Simulation summary

Compound  Symmetry  System  Method  Remark  Result
hafnium zirconate  Pc, No. 7  defect pair of fluorine at the oxygen position and silicon at the hafnium position ($\mathrm{F_{O}}$–$\mathrm{Si_{Hf}}$), polar orthorhombic phase, alternating Hf and Zr (001) planes, -1 charge state, 4-fold coordinated O site, C1 symmetry  DFT-r2SCAN  -  mean distance from Si to 2 O neighbours (for the defect's Si) 1.758 Å; bond length F-Hf (at the defect) 2.101 Å; net spin moment 0 μB
O3 adsorbed on Ge(100)-(2×1), with one SH and one H on each dimer, and every SH on the same side of the row  -  coverage 0.78 per nm², reacted: split into O2 (on Ge) and O (on Ge), 1 O-O bond opened  ωB97M-V//r2SCAN+rVV10  not checked against measurements; other products may be lower  reactive adsorption energy from the gas (negative if exothermic) -6.31 eV